Pd6CuZn2 in Fmmm, No. 69, (1 0 0) face, 8.0-Å-thick slab by vdW-DF-cx → computed band gap 0.00 eV
InBr2 in Pnna, No. 52, (0 0 1) face, 15.5-Å-thick slab by r2SCAN+SOC (remark: doubtful: it includes the strain energy of another functional's geometry) → surface energy 0.05 J m⁻²
PtAg in Pmmn, No. 59, (0 1 0) face, 11.8-Å-thick slab by rMS-RPBEl (remark: doubtful: it includes the strain energy of another functional's geometry) → surface energy 1.01 J m⁻²
MnAsS4, point defect Ge_As in a sheet, sublattice concentration 1/6 by r2SCAN meta-GGA → work function φ 5.75 eV